1. free-standing InSe monolayer with Si at the Se site: HSE06 hybrid DFT (remark: not checked against measurements) formation energy when neutral (from diamond-structure Si and solid Se) 3.23 eV
2. cross-layer V_S–O_S complex in freestanding single-layer 2H-MoS2: HSE06 hybrid DFT (remark: not checked against measurements) neutral formation energy from O2 gas and α-S 1.82 eV
3. substitutional C at the Se site in a freestanding 2H-WSe2 monolayer under a compressive biaxial strain of 2%: HSE06 hybrid DFT (remark: not checked against measurements) formation energy when neutral (from graphite and solid Se) 3.23 eV
4. Co_Se in free-standing monolayer 2H-MoSe2: HSE06 hybrid DFT (remark: a hybrid suits the metal reservoir poorly; not checked against measurements) formation energy when neutral (from hcp Co and solid Se) 3.18 eV
5. interstitial titanium within the layer of free-standing single-layer 2H-WS2: rev-vdW-DF2 (remark: the same atoms are lower as another defect; not checked against measurements) charge-neutral formation energy, hcp Ti reference 4.24 eV
6. h-BN (monolayer, free-standing), defect: CH_N: rev-vdW-DF2 (remark: not checked against measurements) formation energy when neutral (from graphite, H2 gas and N2 gas) 2.75 eV
7. free-standing 1T-HfS2 ML with O2 in place of one S atom: r2SCAN+rVV10 (remark: not checked against measurements) neutral formation energy from O2 gas and α-S -3.69 eV
8. isolated Y adatom on an unsupported 1T-SnS2 monolayer: r2SCAN+rVV10 (remark: depends on the cell's size; not checked against measurements) charge-neutral formation energy, hcp Y reference -1.75 eV
9. NH on Te's site in free-standing monolayer 2H-MoTe2: HSE06 hybrid DFT (remark: a lower bound, as the guest's own compounds aren't counted; not checked against measurements) formation energy of the neutral defect under Mo-rich conditions, with N from N2 gas and H from H2 gas -0.51 eV, formation energy of the neutral defect under Te-rich conditions, with N from N2 gas and H from H2 gas -0.01 eV
10. Zn on Ga's site in free-standing monolayer GaTe: r2SCAN+rVV10 (remark: not checked against measurements) formation energy when neutral (from hcp Zn and solid Ga) 0.77 eV